Compound, Case, Theory, Remark, E_ads (negative for stable adsorption) [eV]
NH₂ adsorbed on the hydroxylated α-Al₂O₃ (0001) surface (15.3 bridging OH nm⁻²), "molecular adsorption, coverage 0.73 nm⁻²", RPBE-D3//r2SCAN+rVV10, not checked against measurements, -0.38
octafluorocyclobutane adsorbed on α-cristobalite SiO2(101) with 4.9 single silanols per nm², "molecular adsorption, coverage 0.61 nm⁻²", rev-vdW-DF2//r2SCAN+rVV10, the same calculation in r2SCAN+rVV10 missed its lab check, -0.33
"F₂ on mono-Cl-terminated Si(100)-(2×1), both dimer atoms carrying one Cl each", "molecular adsorption, coverage 0.85 nm⁻²", ωB97M-V//r2SCAN+rVV10, "not checked against measurements; at best metastable, as a reacted form is lower in r2SCAN+rVV10", -0.06